Simulation summary

hydroxylated wurtzite ZnO(0001), with 5.6 bridging OH per nm², tricarbonyl(2,3-dimethylbutadiene)ruthenium adsorbed, 1.08 nm² cell; r2SCAN+rVV10 (remark: a lower, reacted state exists; the polar slab has an unscreened field); closest approach of the molecule's H to any surface Zn atom 2.58 angstrom; Bader net charge of the adsorbate -0.04 e